When aqueous [In(N2H5)(OH)(H2O)4]³⁺ (octahedral, singlet, ligand bound by 1 amine N, protonated at amine N; ligand, in any protonation state: hydrazine) is calculated with B3LYP-D4/C-PCM with 12 explicit outer waters, the mean indium–amine nitrogen bond length is 2.347 Å, the average indium–hydroxide bond distance is 2.095 Å, the d_avg(In–OH₂) is 2.217 Å, the total number of HBs donated to the outer solvating waters is 11 and the number of HOH···solute hydrogen bonds from the outer waters is 2.